Q: What does ωB97X-D3(BJ) give for the product complex of the gas-phase abstraction ReCl5 + SiH3 → ReCl4 + SiH3Cl (quartet)?
A: The entropy relative to the separated reactants at 298 K and 1 bar is -133.1 J/(mol K), the Hirshfeld charge of the first reactant fragment is -0.19 e and the sum of atomic spin populations over the first reactant is 2.99.

Task: estimate the ωB97X-D3(BJ) result for the product complex of the gas-phase abstraction InF3 + SiCl3 → InF2 + SiCl3F (doublet).
Answer: entropy relative to the separated reactants at 298 K and 1 bar -147.9 J/(mol K), Hirshfeld charge of the first reactant fragment -0.25 e and sum of atomic spin populations over the first reactant 1.00

Q: What does ωB97X-D3(BJ) give for the encounter complex of W(CO)$_5$ and CH$_3$CH$_2$I en route to the oxidative-addition product W(C$_2$H$_5$)I(CO)$_5$ in the gas phase (singlet)?
A: The entropy relative to the separated reactants at 298 K and 1 bar is -162.0 J/(mol K) and the Hirshfeld charge of the first reactant fragment is -0.26 e.

Task: estimate the ωB97X-D3(BJ) result for the product complex of the gas-phase ligand exchange Ni(CH2CHCH2)2 + Si2H6 → NiH(CH2CHCH2) + CH2CHCH2SiH2SiH3 (singlet).
Answer: entropy relative to the separated reactants at 298 K and 1 bar -148.0 J/(mol K), Ni···Si separation in the shorter of the additional bonds joining the reactants 2.25 Å, bond order (Mayer) of the shorter extra nickel–silicon bond joining the two reactants 0.66, Ni–Si bond length for the longer additional bond between the two reactants 2.28 Å, Mayer BO (Ni-Si, longer additional reactant–reactant bond) 0.59 and d(C–Si) of the additional bond between the reactants 2.68 Å